Computed values

formula; symmetry; method; result
orthorhombic Sc3P (scandium phosphide); #62; r²SCAN; "rms vibrational amplitude of scandium along a single axis at T = 0 K 0.048 Å; rms vibrational amplitude of phosphorus along a single axis at T = 0 K 0.050 Å"
half-Heusler LiCdAs; #216; r²SCAN; "rms vibrational amplitude of lithium along a single axis at T = 0 K 0.098 Å; rms vibrational amplitude of cadmium along a single axis at T = 0 K 0.044 Å; rms vibrational amplitude of arsenic along a single axis at T = 0 K 0.043 Å"
rhombohedral VSiF6; #148; r²SCAN+U; "rms vibrational amplitude of vanadium along a single axis at T = 0 K 0.041 Å; rms vibrational amplitude of silicon along a single axis at T = 0 K 0.042 Å; rms vibrational amplitude of fluorine along a single axis at T = 0 K 0.060 Å"
orthorhombic SrMgSi (strontium magnesium silicide); #62; r²SCAN; "rms vibrational amplitude of strontium along a single axis at T = 0 K 0.045 Å; rms vibrational amplitude of magnesium along a single axis at T = 0 K 0.061 Å; rms vibrational amplitude of silicon along a single axis at T = 0 K 0.055 Å"
orthorhombic V2O3F; #74; r²SCAN+U; "rms vibrational amplitude of vanadium along a single axis at T = 0 K 0.037 Å; rms vibrational amplitude of oxygen along a single axis at T = 0 K 0.054 Å; rms vibrational amplitude of fluorine along a single axis at T = 0 K 0.057 Å"
monoclinic KPb2Cl5 (potassium lead chloride); #14; r²SCAN+rVV10; "rms vibrational amplitude of potassium along a single axis at T = 0 K 0.069 Å; rms vibrational amplitude of lead along a single axis at T = 0 K 0.041 Å; rms vibrational amplitude of chlorine along a single axis at T = 0 K 0.064 Å"
orthorhombic TlCu2O2 (thallium copper oxide); #74; r²SCAN; "rms vibrational amplitude of thallium along a single axis at T = 0 K 0.042 Å; rms vibrational amplitude of copper along a single axis at T = 0 K 0.048 Å; rms vibrational amplitude of oxygen along a single axis at T = 0 K 0.059 Å"
orthorhombic Mg3WN3 (magnesium tungsten nitride); #63; r²SCAN; "rms vibrational amplitude of magnesium along a single axis at T = 0 K 0.050 Å; rms vibrational amplitude of tungsten along a single axis at T = 0 K 0.028 Å; rms vibrational amplitude of nitrogen along a single axis at T = 0 K 0.051 Å"
orthorhombic Na3B3O5(OH)2; #62; r²SCAN; "rms vibrational amplitude of sodium along a single axis at T = 0 K 0.065 Å; rms vibrational amplitude of hydrogen along a single axis at T = 0 K 0.123 Å; rms vibrational amplitude of boron along a single axis at T = 0 K 0.055 Å; rms vibrational amplitude of oxygen along a single axis at T = 0 K 0.061 Å"
rhombohedral NiScF6 (nickel scandium fluoride); #148; r²SCAN+U; "rms vibrational amplitude of nickel along a single axis at T = 0 K 0.039 Å; rms vibrational amplitude of scandium along a single axis at T = 0 K 0.043 Å; rms vibrational amplitude of fluorine along a single axis at T = 0 K 0.065 Å"
trigonal CaPdSeO6; #149; r²SCAN; "rms vibrational amplitude of calcium along a single axis at T = 0 K 0.048 Å; rms vibrational amplitude of palladium along a single axis at T = 0 K 0.030 Å; rms vibrational amplitude of selenium along a single axis at T = 0 K 0.032 Å; rms vibrational amplitude of oxygen along a single axis at T = 0 K 0.054 Å"
monoclinic As2SeS2; #14; r²SCAN+rVV10; "rms vibrational amplitude of arsenic along a single axis at T = 0 K 0.047 Å; rms vibrational amplitude of selenium along a single axis at T = 0 K 0.048 Å; rms vibrational amplitude of sulfur along a single axis at T = 0 K 0.060 Å"
monoclinic MgCl2·2H2O; #12; r²SCAN+rVV10; "rms vibrational amplitude of magnesium along a single axis at T = 0 K 0.061 Å; rms vibrational amplitude of oxygen along a single axis at T = 0 K 0.080 Å; rms vibrational amplitude of hydrogen along a single axis at T = 0 K 0.158 Å; rms vibrational amplitude of chlorine along a single axis at T = 0 K 0.061 Å"
monoclinic ZnBeS2 (zinc beryllium sulfide); #8; r²SCAN; "rms vibrational amplitude of zinc along a single axis at T = 0 K 0.045 Å; rms vibrational amplitude of beryllium along a single axis at T = 0 K 0.068 Å; rms vibrational amplitude of sulfur along a single axis at T = 0 K 0.047 Å"
Ni2FeNbO6; R3; r²SCAN+U; "rms vibrational amplitude of nickel along a single axis at T = 0 K 0.039 Å; rms vibrational amplitude of iron along a single axis at T = 0 K 0.039 Å; rms vibrational amplitude of niobium along a single axis at T = 0 K 0.032 Å; rms vibrational amplitude of oxygen along a single axis at T = 0 K 0.053 Å"
orthorhombic Ba2BeP2 (barium beryllium phosphide); #72; r²SCAN+rVV10; "rms vibrational amplitude of barium along a single axis at T = 0 K 0.041 Å; rms vibrational amplitude of beryllium along a single axis at T = 0 K 0.073 Å; rms vibrational amplitude of phosphorus along a single axis at T = 0 K 0.054 Å"